First-principles data

- Re5Ga in Cmmm, +1.5% biaxial strain in the (100) plane: r2SCAN longest center-to-vertex distance in the Re coordination polyhedron 2.824 Å, strain perpendicular to the (100) plane -1.647 %